Computed values

With a mean-field microkinetic model on optB88-vdW//rev-vdW-DF2 (worse than guessing on published processes), we obtain for thermal ALD of TiSi₂ on Si-terminated C49-TiSi₂(021) (axes a < c < b) using TiBr₄, Si₂Cl₆ and H₂ dosed in that order (doses: 10 Pa for 2 s then 100 Pa for 10 s then 100 Pa for 10 s, with 5 s purges) (remark: this model missed its lab check; no growth of TiSi2; that may be false, as this functional puts deposition too far uphill) a net Si atom uptake per ALD cycle at 100 °C of 0.00 atoms/nm², a net Ti atom uptake per ALD cycle at 100 °C of 0.00 atoms/nm², a net Si atom uptake per ALD cycle at 200 °C of 0.00 atoms/nm², a net Ti atom uptake per ALD cycle at 200 °C of 0.00 atoms/nm², a net Si atom uptake per ALD cycle at 300 °C of 0.00 atoms/nm² and a net Ti atom uptake per ALD cycle at 300 °C of 0.00 atoms/nm².
With a mean-field microkinetic model on RPBE//rev-vdW-DF2 (worse than guessing on published processes), we obtain for thermal ALD of Ti5Si3 on Si/Ti-terminated Ti5Si3(0001) from Ti(CH3CH(CH3)O)4, then Si2Cl6, then H2 (doses: 10 Pa for 2 s then 100 Pa for 10 s then 100 Pa for 10 s, with 5 s purges) (remark: this model missed its lab check; the model has no sink for the precursor's carbon, so any that stays limits growth; some by-products' volatility is assumed; no growth of Ti5Si3; that may be false, as this functional puts deposition too far uphill; not yet steady) a net Si atom uptake per ALD cycle at 400 °C of -0.045 atoms/nm² and a net Ti atom uptake per ALD cycle at 400 °C of -0.077 atoms/nm².